| formula | symmetry | case | method | result |
|---|---|---|---|---|
| ScIn3O6 | R3, no. 146 | - | SevenNet-l3i5 (machine-learned potential) | cell volume per atom 13 Å³ per atom |
| PtGa4 | Ccce | (110) surface, 5.0 Å film | DFT-PBEsol | ⟨d_NN⟩ 2.565 angstrom; separation of the film's two opposite outermost atomic planes 3.777 angstrom; smallest interatomic separation 2.526 angstrom |